Calculated properties

Formula, System, Functional, Remark, Energy of the atom in the outermost layer relative to the ninth layer [eV], "Second-layer (first subsurface layer) segregation energy, referenced to the ninth layer, negative if favourable [eV]", "ΔE_seg (L9 → L3, trough site between dimer rows), <0 favourable [eV]", Energy of the atom in the third layer under a dimer row relative to the ninth layer [eV], Energy of the atom in the fourth layer between the dimer rows relative to the ninth layer [eV], "E(layer 4, under a dimer row) − E(layer 9) [eV]"
"strained Si(001)-2x1:H (+1.5% in-plane, negative for compression)", "neutral Ge atom on Si's site, 2.44 nm² slab cell", RPBE//r2SCAN+rVV10, r2SCAN+rVV10 missed its lab check, 0.08, -0.02, -0.05, 0.04, -0.04, 0.04